DFT results

(101) surface of α-cristobalite SiO2 with 4.9 Q³ silanols/nm², loss peak (mostly the O-H stretch of OH bonded to Si) in the infrared difference spectrum (after less before, reacting groups only, field normal to the surface, 20 cm-1 line width) of the step O-SiMe3* + ZrCl4 → O-ZrCl3* + SiMe3Cl (earlier: SiMe3(NMe2) binds at O-H and loses NMe2 as HNMe2), slab model with a cell area of 1.6 nm²; r2SCAN+rVV10 (remark: such values missed their lab check in r2SCAN+rVV10; the product may have lower forms); ω_harm: 3798 cm^-1